monoclinic hafnium dioxide, Fe interstitial (Fe_i), spin-1 center in the 0 charge state, symmetry close to C1 by r2SCAN on HSE06 geometries -> total net spin on iron atoms 2.40 electrons, total net spin on hafnium atoms -0.40 electrons, total net spin on oxygen atoms 0.00 electrons
hexagonal gallium(III) nitride, Fe interstitial (Fe_i), charge state +2, S = 2, approximately Cs symmetry by PBEsol on HSE06 geometries -> total net spin on iron atoms 3.12 electrons, total net spin on gallium atoms 0.11 electrons, total net spin on nitrogen atoms 0.77 electrons
beta-trisilicon tetranitride (P6_3/m, hexagonal), Fe interstitial (Fe_i), S = 2 center with charge +2, pseudo-Ci symmetry by DD-PBE0 on HSE06 geometries -> total net spin on iron atoms 3.73 electrons, total net spin on nitrogen atoms 0.26 electrons, total net spin on silicon atoms 0.01 electrons
m-zirconium oxide, Fe incorporated on the Zr sublattice (Fe_Zr), defect charge +1, electron spin 5/2, point symmetry ~C1 by DD-PBE0 on HSE06 geometries -> total net spin on iron atoms 3.59 electrons, total net spin on oxygen atoms 1.41 electrons, total net spin on zirconium atoms 0.00 electrons
diamond cubic Si (Fd-3m), Zn on Si's site next to interstitial Fe, charge -1, spin 3/2, about C3v symmetry by HSE06 hybrid DFT -> total net spin on iron atoms 2.82 electrons, total net spin on silicon atoms 0.15 electrons, total net spin on zinc atoms 0.03 electrons
rutile (titania), Fe incorporated on the Ti sublattice (Fe_Ti), charge 0, spin 2, about D2h symmetry by DD-PBE0 on HSE06 geometries -> total net spin on iron atoms 3.41 electrons, total net spin on oxygen atoms 0.48 electrons, total net spin on titanium atoms 0.11 electrons
α-quartz SiO2 (P3221), Fe on Si's site, charge 0, spin 2, about C2 symmetry by HSE06 hybrid DFT -> total net spin on iron atoms 3.46 electrons, total net spin on oxygen atoms 0.49 electrons, total net spin on silicon atoms 0.05 electrons
HfZrO4 (hafnium zirconate) (Pc, monoclinic), Fe incorporated on the Hf sublattice (Fe_Hf), polar orthorhombic phase, Hf and Zr in alternate (001) planes, charge 0, spin 3, about C1 symmetry by r2SCAN on HSE06 geometries (remark: a lower, rearranged state exists) -> total net spin on iron atoms 4.19 electrons, total net spin on hafnium atoms 0.00 electrons, total net spin on oxygen atoms 1.80 electrons, total net spin on zirconium atoms 0.01 electrons